DFT results

Compound; Space group; Theory; Average volume per atom [Å³ per atom]
Ho2Ge2O7; C2/m, No. 12; r²SCAN; 14
La12AgBiMg5Pt5O36; P-1, No. 2; HSEsol; 13